Computed values

1. α-cristobalite SiO2(101) surface with 4.9 single silanol groups per nm², band of the rock of CH3 bonded to C (mixed with the Si-O stretch of O bonded to Al and Si; the 2nd highest in wavenumber of 5 such; 3 modes per cell) at the reacting site after the step O-SiMe3* + [AlMe2(OiPr)]2 → O-Al2Me3(OiPr)2* + SiMe4 (earlier: SiMe3(NMe2) binds at O-H and loses NMe2 as HNMe2), lateral cell size 1.6 nm²: r2SCAN+rVV10 (remark: the product may have lower forms) contrib. of named motion to band 39 %
2. monoclinic HfO2, complex of a calcium dopant on a hafnium site and a tungsten dopant on a hafnium site (Ca_Hf–W_Hf), charge 0, atom: Ca with 7 O at 2.19 to 2.42 Å, part of the defect: HSE06 ΔSCF on r2SCAN geometries (remark: such values missed their lab check, which had only other elements) Ca 2p XPS chemical shift vs. Ca on the Hf site (q = -2) 0.67 eV